an isolated pair of neutral Li and Ba atoms, lowest electronic state found, classical scattering by the repulsive part of the potential, Li striking Ba at rest, by laboratory energy
functional: scalar-relativistic r²SCAN
remark: not checked against measurements
nuclear stopping cross section (at 105 eV): 24.3 eV Å²
nuclear stopping cross section (at 315 eV): 36.8 eV Å²
nuclear stopping cross section (at 1051 eV): 51.0 eV Å²
nuclear stopping cross section (at 3152 eV): 60.4 eV Å²